crystal  space group  case  functional  largest lasting moment of a d shell in the paramagnet [μB]  largest instantaneous moment of a d shell [μB]
Fe12CoGe3  Pm-3m  neutral Ge-on-Fe antisite (site 1 of 3), 32-atom cell  PBEsol+DMFT  2.278  2.567